1. BaSrCeFeO₆ in F-43m, no. 216: TM average DOS within approximately ±0.2 eV of the Fermi level 0.503 states/eV per atom, spin polarisation of the electronic states near the Fermi level -100 %, largest on-site spin moment 1.735 μ_B
2. VRh₈ in I4/mmm, no. 139: r2SCAN+SOC average DOS within approximately ±0.2 eV of the Fermi level 1.026 states/eV per atom
3. Hf₂PtGe in P2₁/m, no. 11, +1.5% biaxial strain in the (001) plane: r2SCAN-L average DOS within approximately ±0.2 eV of the Fermi level 0.620 states/eV per atom
4. HfNiAgAl in F-43m, no. 216: HSE12 average DOS within approximately ±0.2 eV of the Fermi level 0.294 states/eV per atom, Fermi-surface average of v_F 5.288 10⁵ m/s, G_VRH 34.97 GPa, modulus of elasticity (Hill average) 96.24 GPa, C11 142.4 GPa, C12 122.7 GPa
5. Pd₃Al in Pm-3m, no. 221, on the lattice of Pd3Sn: r2SCAN average DOS within approximately ±0.2 eV of the Fermi level 0.817 states/eV per atom, Fermi-surface average of v_F 3.409 10⁵ m/s, G_VRH 36.10 GPa, modulus of elasticity (Hill average) 97.07 GPa, C11 129.9 GPa, C12 91.19 GPa
6. La₄VP₂Se in P2/m, no. 10: PBEsol+SOC (remark: not the ground state) average DOS within approximately ±0.2 eV of the Fermi level 0.605 states/eV per atom, largest on-site spin moment 2.858 μ_B, max. abs. orbital moment on a single atom 0.040 μ_B
7. SrNiGa6 in P4/mmm, on the lattice of CaNiGa6: r2SCAN average DOS within approximately ±0.2 eV of the Fermi level 0.243 states/eV per atom, G_VRH 44.23 GPa, modulus of elasticity (Hill average) 114.0 GPa, C11 160.0 GPa, C12 38.92 GPa, C13 65.25 GPa
8. TaPd₈ in I4/mmm, no. 139: SCAN average DOS within approximately ±0.2 eV of the Fermi level 0.749 states/eV per atom
9. Cd₃PbTe₄ in Pm-3m, no. 221: PBEsol average DOS within approximately ±0.2 eV of the Fermi level 0.267 states/eV per atom, G_VRH 24.34 GPa, modulus of elasticity (Hill average) 63.34 GPa, C11 103.1 GPa, C12 28.18 GPa, C44 18.11 GPa
10. inverse Heusler Fe₂CoSi, +1% biaxial strain in the (001) plane: HSE12s (remark: doubtful: the run may have ended in a false, metastable or unconverged electronic or spin state) average DOS within approximately ±0.2 eV of the Fermi level 0.432 states/eV per atom, spin polarisation of the electronic states near the Fermi level -53.76 %, largest on-site spin moment 3.176 μ_B
11. FePt₆Pd in P4/mmm, no. 123: LDA average DOS within approximately ±0.2 eV of the Fermi level 1.107 states/eV per atom, spin polarisation of the electronic states near the Fermi level -7.55 %, largest on-site spin moment 3.002 μ_B, magnetocrystalline anisotropy energy E_MCA (positive favors an easy axis) 0.121 meV/atom, magnetocrystalline anisotropy energy density (positive for an easy axis) 1.368 MJ/m³, atomic orbital magnetic moment (most magnetic element) 0.113 μ_B
12. CaCoNiPb2 in P42/mmc: HSE06 average DOS within approximately ±0.2 eV of the Fermi level 0.412 states/eV per atom, spin polarisation of the electronic states near the Fermi level -2.23 %, largest on-site spin moment 1.942 μ_B
13. FePd in Pm-3m, no. 221: WC (remark: not the ground state) average DOS within approximately ±0.2 eV of the Fermi level 1.442 states/eV per atom, Fermi-surface average of v_F 2.848 10⁵ m/s, spin polarisation of the electronic states near the Fermi level -83.09 %, largest on-site spin moment 3.035 μ_B [experiment: FePd (CuAu (L1_0) type, ordered, P4/mmm): ordered moment 2.9 μB (for Fe, extrapolated to 0 K, neutron diffraction and magnetization)]
14. CrNi₆Al in P4/mmm, no. 123: MS0 average DOS within approximately ±0.2 eV of the Fermi level 0.768 states/eV per atom, spin polarisation of the electronic states near the Fermi level -10.53 %, largest on-site spin moment 2.194 μ_B
15. Zr2Ta3Cr in R-3m, -1.2% uniaxial strain along [1-100]: PBEsol average DOS within approximately ±0.2 eV of the Fermi level 1.544 states/eV per atom, E_strain 1.294 meV/atom, uniaxial normal stress (compression negative) -1.586 GPa
16. TaNb₂W₄Ru in R-3m, no. 166: r2SCAN average DOS within approximately ±0.2 eV of the Fermi level 0.529 states/eV per atom, G_VRH 114.8 GPa, modulus of elasticity (Hill average) 300.9 GPa, C11 408.4 GPa, C12 185.3 GPa, C13 191.6 GPa